formula, symmetry, case, functional, defect formation enthalpy ΔH_f [eV]
VMoP2, P-3m1, "neutral V vacancy, 36-atom cell, from the pure elements", DFT-PBEsol, 2.83